First-principles data

With r2SCAN, we obtain for HfNbRe2 (C2/m) (same cell size and shape as TaNbRe2) a computed Eg of 0.00 eV.